Computed values

## amorphous phase of InGaZnO4 (3 K/ps quench), Zn atom (bonded to 4 O; 3.43 Å from the defect) at an O vacancy (charge +2; the missing O was bonded to 2 In and 1 Ga; nearest metals In at 2.5 Å, In at 2.6 Å, Ga at 2.6 Å, Ga at 3.2 Å and Zn at 3.2 Å)
LAK on r2SCAN geometries results
remark: such values missed their lab check; a learned potential made the glass; the sign means little, as η is near 1
QCC C_Q for Zn-67: 21.3 MHz

## the second intermediate in the aqueous cleavage of the Si-O bond of SiF3-OSi(OH)3 (a cluster model of SiO2) by HF with H3O⁺, 3 further explicit waters, etchant at 1 mol/L, its parts already together, associative path; at this point: adduct
ωB97M-V/SMD//B3LYP-D4 results
WBI of the Si–O bond to the leaving group: 0.51
central Si atomic charge (IAO): 1.99 e
IAO atomic charge on the departing O atom: -0.99 e

## gas-phase ion-pair dissociation e⁻ + IrH2Cl → IrH2⁺ + Cl⁻ + e⁻
r2SCAN-D4//ωB97X-D3(BJ) results
remark: not checked against measurements
thermochemical threshold Eth(0 K): 8.78 eV

## gas-phase reaction SbMe2Ph → SbMe2 + Ph
ωB97M-V//PBE0-D3(BJ) results
remark: not checked against measurements
BDE_298: 290.9 kJ/mol
ΔGr at 298 K and 1 bar: 238 kJ/mol
ΔGr at 500 K and 1 bar: 200 kJ/mol
ΔGr at 700 K and 1 bar: 164 kJ/mol